First-principles data

DFT-LDA gives Y$_{2}$C$_{3}$N$_{6}$ in #12 a mean electronic dielectric constant ε$_{∞}$ of 4.579 and a direction-averaged n(0) of 2.140.
DFT-LDA gives Ga$_{4}$GeO$_{4}$ in #82 (remark: doubtful) a mean electronic dielectric constant ε$_{∞}$ of 6.734 and a direction-averaged n(0) of 2.595.
r2SCAN meta-GGA gives LiIBr2 in P6_3/mmc (+2% strain along [1-100], no Poisson relaxation) (remark: doubtful) a mean electronic dielectric constant ε$_{∞}$ of 4.358 and a direction-averaged n(0) of 2.088.
r2SCAN meta-GGA gives AuFrSe in #63 a mean electronic dielectric constant ε$_{∞}$ of 4.324 and a direction-averaged n(0) of 2.079.
r2SCAN meta-GGA gives zinc tantalate in #5 a mean electronic dielectric constant ε$_{∞}$ of 4.179 and a direction-averaged n(0) of 2.044.
DFT (PBEsol) gives AlTl$_{2}$H$_{5}$ in #123 (remark: doubtful) a mean electronic dielectric constant ε$_{∞}$ of 6.930 and a direction-averaged n(0) of 2.632.
DFT (PBEsol) gives CdLiNaO$_{2}$ in #156 (-3% biaxial strain parallel to (11$\bar{2}$0)) (remark: doubtful) a mean electronic dielectric constant ε$_{∞}$ of 4.462 and a direction-averaged n(0) of 2.112.
DFT (PBEsol) predicts that Au$_{2}$Cs$_{3}$Cl$_{2}$Br$_{3}$ in #139 (remark: doubtful) has a mean electronic dielectric constant ε$_{∞}$ of 3.807 and a direction-averaged n(0) of 1.951.